r²SCAN+rVV10 run on (La, W) co-doped anatase TiO2 (2 La_Ti + 1 W_Ti in 8 f.u.), minimum-energy configuration among those examined, symmetry P1, at zero applied stress (remark: not checked against measurements; the anatase cell is probably only metastable; the anatase cell is partly reconstructed; another form of the cell is lower in this method) finished: maximum displacement of tungsten atoms from their ideal sites = 0.15 Å